{"formula": "LiNbRhIn", "sg": "F-43m", "xc": "r²SCAN with spin-orbit coupling", "valley splitting of the valence edge in r2SCAN [meV]": 30}